DFT results

With RPBE ΔSCF on r²SCAN+rVV10 geometries, we obtain for an N atom (bonded to 3 Si) of intact adsorbed trisilylamine on O(2×2)/Ru(0001) surface with hcp-site O at 1/4 ML coverage (adsorbate coverage of 0.99 per nm²) (remark: not checked against measurements; at best metastable, as a reacted form is lower) a nitrogen 1s core-electron binding energy shift (ΔCEBE) from N bonded to 3 Si in gaseous SiH3(NSi2H6), after addition of the work function of the surface without adsorbate of -0.86 eV.
With PBEsol + Landauer transport, we obtain for the B20 CoSi(001) / 7.8 F atoms per nm² / B20 CoSi(001) junction (listed from the bottom up, close-packed rows parallel) (remark: the same calculation in r2SCAN missed its lab check on sharp joins of pure metals; an idealized interface; sensitive to the cell, as the crystal has few channels; its magnetic state is unsure) a spin-up specific resistance of 114 fΩ m² and a spin-down channel area-specific resistance of 100 fΩ m².
With transition-state theory on optB88-vdW//r²SCAN+rVV10 (no better than guessing on published processes), we obtain for the initial uptake of MoOF4 with no inhibitor on bare Mo(110) surface relative to amorphous Ta2O5 with 4.7 OH nm⁻² (partial pressure of the precursor: 10 Pa) (remark: r2SCAN+rVV10 missed its lab check on sticking probabilities; first steps on ideal surfaces, not a film's selectivity; one patch of a glass that a learned potential made; the slab has a lower form; this approach missed its lab check on selectivity; uptake on Mo(110) may be too high) a log10[uptake rate on Mo(110) / uptake rate on Ta2O5] at 250 °C of 0.0, a log10[uptake rate on Mo(110) / uptake rate on Ta2O5] at 400 °C of 0.0 and a log10[uptake rate on Mo(110) / uptake rate on Ta2O5] at 550 °C of 0.0.
Calculations on the reaction SiH3CH3(g) → SiH2CH3* + H* (dissociative adsorption; SiH2CH3 goes to the Si rest atom and H to the Si adatom) at an adatom and the nearest rest atom (bare Si and bare Si) on clean Si(111)-2×2 with adatoms (1.54 nm² cell) with HSE06-D3(BJ)//r²SCAN+rVV10 (remark: r2SCAN+rVV10 missed its lab check on barriers) yield a ΔE‡ (from the adsorbed state) of 0.77 eV, a saddle-point energy relative to the separated reactants of 0.32 eV, a ΔE‡_rev of 2.54 eV and an overall activation energy, largest rise from any state to a later one of 0.77 eV.
With transition-state theory with Eckart tunneling on ωB97M-V//ωB97X-D3(BJ), we obtain for the gas-phase reaction HN(CH3)2 + SiH(NH2)3 → H2 + Si(NH2)3(N(CH3)2) (second reactant: a molecular model of a hydride on nitride; surface modeled: silicon nitride) (remark: not checked against measurements) a log10 k_HPL at 100 °C (k in cm³/molecule/s) of -30.3, a log10 k_HPL at 200 °C (k in cm³/molecule/s) of -27.3, a log10 k_HPL at 300 °C (k in cm³/molecule/s) of -25.2 and a log10 k_HPL at 400 °C (k in cm³/molecule/s) of -23.8.
With B2GP-PLYP-D3(BJ)//ωB97X-D3(BJ), we obtain for the GeH2(NH2)⁺ + NH2⁻ channel in the electron-impact ion-pair dissociation of gas-phase GeH2(NH2)2 (remark: not checked against measurements) a thermochemical reaction threshold ΔE(0 K) of 9.72 eV.
Calculations on the gas-phase abstraction MoOCl4 + CH3 → MoOCl3 + CH3Cl with PW6B95-D3(BJ)//ωB97X-D3(BJ) (remark: the same calculation in ωB97M-V missed its lab check on transition metals' reaction enthalpies) yield an enthalpy change of the reaction at 298 K of -155.2 kJ/mol.
Calculations on hydrogen interstitial near the heterointerface of an amorphous Al2O3 film on amorphous In3GaZn2O8 (z = 2.1 Å into a-In3GaZn2O8 (z = 0 at interface 1), nearest bonded atoms 1 O at q = +1, 1 In and 1 Zn at q = -1, ε_F = ε_VBM of a-In3GaZn2O8, μ set by molecular H2) with DFT-HSE06 (remark: one site in one model; not checked against measurements) yield an E^f (q = -1) of 3.46 eV.
Calculations on atomic C adsorbed on Si-terminated C49-TiSi2(021) (axes a < c < b) with rev-vdW-DF2 yield a nearest-neighbour C_ads–Si_surf distance of 1.78 Å and a nearest-neighbour C_ads–Ti_surf distance of 2.20 Å.
Calculations on breakdown of CCCCC already adsorbed on Ni/Si-terminated NiSi(111) into CCC* and C2* with harmonic transition-state theory on rev-vdW-DF2 (remark: this method missed its lab check on barriers) yield a log10 k_b (s⁻¹ per site, unit coverages) at 300 °C of -1.7.
With DFT-r2SCAN, we obtain for a Ga atom (bonded to 5 O at 1.88 to 2.02 Å) in amorphous InGaZnO4 cooled from the melt at 270 K/ps (sample 4, generated by quenching, no defect introduced) (remark: such values missed their lab check; a learned potential made the glass) a ⁷¹Ga C_Q of -16.8 MHz and an asymmetry η_Q of the quadrupole coupling tensor of 0.40.
With r²SCAN+rVV10//rev-vdW-DF2, we obtain for Ti(HCl)(NH2) adsorbed on N/Ti-terminated TiN(100) (remark: the same calculation in rev-vdW-DF2 missed its lab check; some starts fell apart, so it may be short-lived) an E_form using solid Ti and HCl, NH3 and H2 gases as references of -0.39 eV.
Calculations on an O atom (bonded to 2 In, 1 Ga and 1 Zn; to 1 In, 1 Ga and 1 Zn without the defect; 2.96 Å from the defect) at an O vacancy holding two H (charge 0; as two H on metals; the missing O was bonded to 1 In, 1 Ga and 2 Zn; nearest metals In at 1.9 Å, Zn at 2.4 Å, Zn at 2.4 Å, Ga at 2.7 Å and Zn at 3.4 Å) in a-In–Ga–Zn–O with cation ratio In:Ga:Zn = 1:1:2 with DFT-r2SCAN (remark: not checked against measurements; a learned potential made the glass; includes a lasting rearrangement of the glass; with the core hole its sign may differ) yield an initial-state O 1s core-level binding energy shift relative to the O average in the defect-free film of 0.25 eV and an O 1s binding energy shift in the initial-state approximation, relative to the same atom without the defect of 0.47 eV.
With PBE0-D3(BJ)//ωB97X-D3(BJ), we obtain for the gas-phase dissociative ionization e⁻ + RhCl2(OH) → RhCl2⁺ + OH + 2 e⁻ (remark: not checked against measurements; a ground state's spin is unsure) a thermochemical reaction threshold ΔE(0 K) of 12.10 eV.
Calculations on Al in place of Hf paired with a vacancy of O at the 180° domain wall on (010) in polar orthorhombic (Pca21) HfO2 (with the tetragonal pattern kept and the polar layers in register, charge +1, defect at (0, 0, 0) and (-0.25, -0.25, -0.25) of the non-polar parent's cell, 3-fold O site, one defect per 53 Å² of wall, wall moving with oxygen staying in its cation tetrahedron) with HSE06 on r²SCAN+rVV10 geometries (remark: not checked against measurements) yield a domain-wall motion barrier without the defect, for the same wall area of 0.254 eV.
With PBE0-D3(BJ)/SMD//B3LYP-D4, we obtain for the aqueous cleavage of the Si-Si bond of SiH(SiH3)2-SiH3 (a cluster model of silicon) by acid hydrolysis with H3O⁺ (3 further explicit waters, etchant at 1 mol/L, direct path with no adduct) (remark: this method missed its lab check; probably too high, as the hydronium must stay beside the bond) a ΔG_RC relative to isolated reactants (T = 25 °C) of 30.6 kJ/mol, a transition-state free energy relative to infinitely separated reactants at 25 °C (Si–O bond forms as Si–Si bond breaks, with 2 H transfers) of 187.5 kJ/mol and a relative Gibbs energy of the post-reaction complex (25 °C, separated reactants as zero) of 11.3 kJ/mol.